First-principles data

| Crystal | Space group | System | Functional | Result |
|---|---|---|---|---|
| PdPtSb₂ | P3̄m1 | Pd_Sb (q = 0) center, 36-atom supercell | rMS-RPBEl | density of states within about 0.4 eV of the Fermi level 0.496 states/eV per atom |
| AlC₃Nb₄ | P6₃/mmc | Li_Al center, 12.5% Li doping | GGA-PBEsol | density of states within about 0.4 eV of the Fermi level 0.259 states/eV per atom |
| Co₃Ge₄Y₂Zn | P4̄m2 | V_Co (q = 0) center (5-fold site), 30-atom supercell | GGA-PBEsol | density of states within about 0.4 eV of the Fermi level 0.684 states/eV per atom; spin polarisation near the Fermi level -12.24 %; net spin moment of the cell 1.783 μB; largest spin moment on one atom 0.593 μB |
| CN₄NbTi₄ | R3m | V_N (q = 0) center (site 4 of 4), 40-atom supercell | SOGGA11 | density of states within about 0.4 eV of the Fermi level 0.402 states/eV per atom |
| CHf₂Mo₄N₅ | C2 | V_Hf (q = 0) center, 36-atom supercell | HISS | density of states within about 0.4 eV of the Fermi level 0.212 states/eV per atom |
| Pd₂SbSn₄ | R3̄m | Sb_Pd (q = 0) center, 28-atom supercell | r²SCAN | density of states within about 0.4 eV of the Fermi level 0.402 states/eV per atom |
| HfNbO₈Ti₂ | Pmm2 | N_O center (site 8 of 8), substitution level 1/16 | r²SCAN | density of states within about 0.4 eV of the Fermi level 0.209 states/eV per atom |
| Cu₄Hf₂Si₄Ti | C2/m | Cu_Si (q = 0) center (next to 6 Cu, 2 Hf and 1 Ti), 33-atom supercell | HSE | density of states within about 0.4 eV of the Fermi level 0.313 states/eV per atom |
| BaMo₂Se₃W | P2₁/m | - | optPBE-vdW | density of states within about 0.4 eV of the Fermi level 0.503 states/eV per atom; energy of mixing from BaMo3Se3 and BaW3Se3 in the P63/m structure -1.520 meV/atom |
| AgY₅Zn₂ | Fmmm | Lu_Y center (15-fold site), substitution level 1/20 | GGA-PBEsol | density of states within about 0.4 eV of the Fermi level 1.136 states/eV per atom |
| B2 InPd | - | Mo_Pd center, substitution level 1/16 | HSE | density of states within about 0.4 eV of the Fermi level 0.261 states/eV per atom |
| CaLaIr | Pnma | Sr substituting for Ca, 1 in 8 | vdW-DF-C09 | density of states within about 0.4 eV of the Fermi level 0.605 states/eV per atom |